InAl$_{3}$N$_{3}$P (space group Pm, No. 6), (001)-plane biaxial strain: -2.25%, cell clamped out of plane
functional: r2SCANh
theoretical band gap: 0.8 eV

CdNbPt$_{2}$ (space group P4/mmm, No. 123)
functional: hybrid DFT (HSE06)
C$_{33}$: 280.6 GPa
C$_{44}$: 91.04 GPa
Poisson's ratio (Voigt–Reuss–Hill average): 0.301
longitudinal acoustic velocity (polycrystalline average): 4.469 km/s
polycrystalline shear wave velocity: 2.385 km/s
θ$_{D}$ from the mean sound velocity: 311.2 K

TiMoPtNi (space group Pmmm, No. 47)
functional: DFT-PBEsol
bulk modulus K: 237 GPa

scandium aluminate (space group P2$_{1}$/m, No. 11)
functional: rigid-ion Morse (force field)
Voigt–Reuss–Hill shear modulus: 71.01 GPa
E$_{VRH}$: 186.2 GPa
Poisson's ratio (Voigt–Reuss–Hill average): 0.311
longitudinal acoustic velocity (polycrystalline average): 8.698 km/s
polycrystalline shear wave velocity: 4.551 km/s
θ$_{D}$ from the mean sound velocity: 669.2 K
expt.: ScAlO3 (perovskite, Pnma): shear modulus = 140 GPa (isotropic aggregate), longitudinal speed of sound = 10.08 km/s (isotropic aggregate), transverse speed of sound = 5.72 km/s (isotropic aggregate value)

La$_{2}$AlTe (space group Cmcm, No. 63)
functional: DFT (LDA)
remark: doubtful: it includes the strain energy of another functional's geometry
heat of formation: -0.9 eV atom⁻¹

Sr$_{2}$AgSb (space group R-3m, No. 166)
functional: PET-OMat-S (machine-learned potential)
Voigt–Reuss–Hill shear modulus: 20.37 GPa
E$_{VRH}$: 50.49 GPa
C$_{11}$: 58.41 GPa
C$_{12}$: 18.11 GPa
C$_{13}$: 20.33 GPa
C$_{33}$: 56.47 GPa

Sc$_{3}$In$_{3}$GaN$_{7}$ (space group R3m, No. 160), (0001) biaxial strain, ε = -0.5%
functional: DFT-PBEsol
remark: doubtful
average ε$_{∞}$: 10.19
n$_{∞}$ (orientational average): 3.193

K$_{2}$Mg$_{2}$Si$_{2}$O$_{7}$ (space group P-31m, No. 162)
functional: DFT (r2SCAN)
remark: without LO-TO splitting
highest-frequency Γ mode without LO–TO splitting: 937 cm⁻¹

Y$_{3}$LiAl$_{2}$ (space group P4/mmm, No. 123)
functional: DFT (r2SCAN)
remark: without LO-TO splitting
highest-frequency Γ mode without LO–TO splitting: 306 cm⁻¹

ordered MgSe$_{0.6}$Te$_{0.4}$ (space group Imm2, No. 44)
functional: DD-RSH-CAM
theoretical band gap: 3.4 eV

LaBrI$_{2}$ (space group P2$_{1}$/m, No. 11)
functional: DFT (r2SCAN)
a-axis length: 8.326 Å
b-axis lattice constant: 4.622 Å
length of lattice vector c: 8.613 Å
mass density: 5.250 g/cm³
mean nearest-neighbour (NN) spacing: 3.207 Å
interaxial angle β in the conventional cell: 115.6 degrees

Rh$_{5}$Co (space group P4/mmm, No. 123)
functional: DFT (r2SCAN)
remark: doubtful: a reported test of magnetic order or of stability may not show what is said of it
maximum site-projected spin moment: 2.195 μ_B

LaRhSi$_{2}$ (space group R-3m, No. 166)
functional: DFT (r2SCAN)
room-temperature resistivity: 38 uOhm cm

ordered LiSrP$_{0.5}$As$_{0.5}$ (space group P-6m2, No. 187)
functional: DFT (LDA)
m$_{e}$*: 0.42 m_0

ordered Zr$_{0.5}$Ti$_{0.5}$CoCuIn (space group P-4m2, No. 115), (110) biaxial strain, ε = -0.8%
functional: DFT-PBEsol
N(E) within ~0.2 eV of E$_{F}$: 0.910 states/eV per atom
energy difference ΔE with respect to the unstrained lattice: 0.985 meV atom⁻¹
average in-plane stress (σ$_{xx}$ + σ$_{yy}$)/2 (tensile > 0): -1.273 GPa

B$_{4}$N$_{3}$As (space group P3m1, No. 156)
functional: v2-sregTM
N(E) within ~0.2 eV of E$_{F}$: 0.170 states/eV per atom